{"compound": "monoclinic BaSrSb₄O₁₂", "space_group": "P2/m", "system": "(001) plane strained biaxially by -1.5%", "method": "DFT-PBE", "energy relative to the unstrained cell [meV/atom]": 6.013, "mean in-plane stress, positive in tension [GPa]": -3.932}
{"compound": "trigonal AgGaSeTe", "space_group": "P3m1", "system": "uniaxial strain ∥ [0001]: -1.6%", "method": "DFT-PBEsol", "remark": "doubtful", "energy relative to the unstrained cell [meV/atom]": 0.983}
{"compound": "rhombohedral Ge₃Si₃N₈", "space_group": "R3", "system": "(0001) plane strained biaxially by -4.5%", "method": "DFT-PBEsol", "energy relative to the unstrained cell [meV/atom]": 71.97, "mean in-plane stress, positive in tension [GPa]": -25.20}
{"compound": "Ruddlesden-Popper Sr₃Mo₂O₇", "space_group": "I4/mmm", "system": "(001) plane strained biaxially by -1%", "method": "PET-OMAD-S (machine-learned potential)", "energy relative to the unstrained cell [meV/atom]": 2.698, "mean in-plane stress, positive in tension [GPa]": -3.266}